Computed values

According to DFT-r2SCAN, a near-interface C dangling bond with three Si neighbours in SiO$_2$ on the polar 4H-SiC surfaces (0.8 Å into the 4H-SiC from interface 2, the C face, (000-1), of 4H-SiC against SiO2, total charge +1, reaction: C-H → bare C + H in a nearby bond) (remark: one path at one site in one model; the same calculation in HSE06 missed its lab check) has an energy of the transition state relative to the neutral passivated site alone and a hole at the valence edge of 4H-SiC of 3.34 eV.